Computed values

With DFT-PBEsol, we obtain for a neutral vacancy on the Sb sublattice (site 5 of 5) in In4Ga4As3Sb5 (space group Pmm2) (32-atom simulation cell) a computed HOMO-LUMO gap of 0.000 eV. Calculations on a neutral Ir antisite on the S site (site 2 of 2) in CuIrS2 (space group P21/m) (32-atom simulation cell) with DFT-HSE06 yield a computed HOMO-LUMO gap of 1.165 eV, a cell spin magnetic moment of 1 μ_B and a highest spin moment of any atom of 0.677 μ_B. With DD-r2SCANH, we obtain for a neutral native Al interstitial in AlBrI2 (space group Cm) (36-atom simulation cell) a computed HOMO-LUMO gap of 1.998 eV, a cell spin magnetic moment of 1 μ_B and a highest spin moment of any atom of 0.208 μ_B. With DD-r2SCANH, we obtain for Te substituting for V in Ca3V2O8 (space group C2/m) (1 in 8) a computed HOMO-LUMO gap of 3.438 eV, a cell spin magnetic moment of 1 μ_B and a highest spin moment of any atom of 0.346 μ_B. Calculations on SrAuBi (space group P63mc) with HISS yield a computed HOMO-LUMO gap of 0.000 eV. With r2SCAN0, we obtain for a Ba substitutional on Cs (next to 6 H) in Cs3H2Br (space group P-3m1) (on 1 of 12 sublattice sites) a computed HOMO-LUMO gap of 0.000 eV. Calculations on Lu2Ga2B4O11N (space group P1) with DFT-PBEsol yield a computed HOMO-LUMO gap of 0.934 eV. With DFT-PBEsol, we obtain for an Al substitutional on Si in Sn3Ge8Si (space group P3m1) (on 1 of 4 sublattice sites) a computed HOMO-LUMO gap of 0.000 eV. Calculations on a Bi substitutional on Mn in dicesium manganese tetrachloride (Cs2MnCl4) (space group C2/m) (on 1 of 4 sublattice sites) with DFT-r2SCAN yield a computed HOMO-LUMO gap of 0.619 eV. Calculations on a P substitutional on O in LiFeC2O6 (space group R-3) (on 1 of 24 sublattice sites) with DFT-HSE06 (remark: not the ground state) yield a computed HOMO-LUMO gap of 0.712 eV, a cell spin magnetic moment of 17 μ_B and a highest spin moment of any atom of 4.215 μ_B. With DFT-r2SCAN, we obtain for a Zn substitutional on Al in In3AlAsSb3 (space group Amm2) (on 1 of 4 sublattice sites) a computed HOMO-LUMO gap of 0.000 eV. Calculations on Lu substituting for La in BaLa2RuO6 (space group R-3) (1 in 8) with DFT-HSE06 yield a computed HOMO-LUMO gap of 2.094 eV, a cell spin magnetic moment of 8 μ_B and a highest spin moment of any atom of 1.621 μ_B.